With r2SCAN+U, we obtain for NaCo2CrF8 (Cmmm) an electron mass (along b) of 1.3 m_e and an electron mass (along a) of 3.6 m_e.
Calculations on Pu2I2Cl3 (C2/m) with r2SCAN+rVV10 yield a net magnetic moment of 1.6 μB/atom.
Calculations on tetragonal Ru2FeV3 (P4/mmm) with DFT (r2SCAN) yield an interband ε2 (3 eV) of 31 and an interband ε2 (5 eV) of 12.
Calculations on tetragonal In5YLa4 (P4/mmm) with DFT (r2SCAN) yield a formation energy of -0.6 eV/atom.
With r2SCAN shifted to the HSE06 gap with spin–orbit coupling, we obtain for trigonal IrMgKH6 (P312) an onset of direct absorption at 1 per μm of 4.52 eV, a calculated onset above band gap of 0.39 eV, an onset of direct absorption at 10 per μm of 5.88 eV, a direct absorption at 589 nm of 0.00 per μm and an efficiency of an ideal solar cell 0.5 μm thick by direct absorption of 0.0 %.
Calculations on trigonal AlCr2 (P-3m1) with DFT (r2SCAN) yield an electrons per atom (filled shells, Cr 3d) of 5.1, a band centre from the Fermi level (filled shells, Cr 3d) of -2.53 eV, an electrons per atom (filled shells, Al 3p) of 2.5 and a band centre from the Fermi level (filled shells, Al 3p) of -3.84 eV.
Calculations on CaGa6Te10 (C2) with r2SCAN+rVV10 shifted to the HSE06 gap yield a refractive index at 589 nm (at 32° from a) of 3.31, a refractive index at 589 nm (along b) of 3.38 and a refractive index at 589 nm (at 32° from c) of 3.41.
Calculations on orthorhombic Mo3W13 (Amm2) with DFT (r2SCAN) yield an elastic constant (C44) of 175 GPa, an elastic constant (C55) of 144 GPa and an elastic constant (C66) of 144 GPa.
Calculations on SnSiO3 (P2/c) with hybrid DFT (HSE06) yield a calculated least direct gap of 3.45 eV, a calculated band gap with spin-orbit coupling of 3.44 eV and a calculated least direct gap with spin-orbit coupling of 3.44 eV.
With r2SCAN+rVV10, we obtain for rhombohedral RhCa2B (R3m) an electrons per atom (filled shells, Rh 4d) of 8.4, a band centre from the Fermi level (filled shells, Rh 4d) of -3.33 eV, an electrons per atom (filled shells, B 2p) of 2.6 and a band centre from the Fermi level (filled shells, B 2p) of -3.46 eV.
With DFT (r2SCAN), we obtain for monoclinic Y6GeS5 (C2/m) a states at the Fermi level of 0.35 per eV per atom.
With r2SCAN+rVV10, we obtain for triclinic C22H19CuN3O5S (P1) a volume of 10 Å³/atom.
With DFT (r2SCAN), we obtain for monoclinic Zr5HfC5 (C2/m) a field gradient Vzz (Hf) of -1.05 ×10²¹ V/m², a field gradient's asymmetry (Hf) of 0.03, a quadrupole coupling size (Hf) of 85.9 MHz and a highest NQR line (Hf) of 18.4 MHz.
With r2SCAN+rVV10, we obtain for La3YSe6 (Pnnm) a formation energy of -2.3 eV/atom.
With DFT (r2SCAN), we obtain for Sr3Mg2 (P4/mbm) a shear modulus of 8.0 GPa, a Young's modulus of 20.9 GPa, a Poisson ratio of 0.31, a density of 2.42 g/cm³, a hydrostatic bulk modulus of 18.0 GPa and a universal anisotropy index of 3.0.
Calculations on monoclinic Mn4O9P2 (P21/c) with r2SCAN+U yield a nearest neighbours (P–O) of 1.52 Å and a nearest neighbours (Mn–O) of 1.99 Å.